Simulation summary

single nickel atom substituted into the rhodium lattice 1.8 Å beneath the (100) face
functional: rev-vdW-DF2
remark: this method missed its lab check on pure metals
substitution energy (Ni taken from ferromagnetic solid Ni, Rh returned to solid Rh): 0.18 eV
segregation energy (from the like site 3.7 Å deep, negative if this site is favored): -0.06 eV

Hf in place of one Ni atom 1.7 Å below the Ni/Si-terminated NiSi(111) surface, axes b < a < c, Hf relaxes off the site
functional: RPBE on rescaled rev-vdW-DF2 geometries
remark: the same calculation in rev-vdW-DF2 missed its lab check on pure metals; a host atom moved far off its site
substitution energy (Hf taken from solid Hf, Ni returned to ferromagnetic solid Ni): 0.79 eV